DFT results

| Crystal | Functional | Bulk modulus [GPa] |
|---|---|---|
| tetragonal NbO(PO₄) | DFT-r2SCAN | 60 |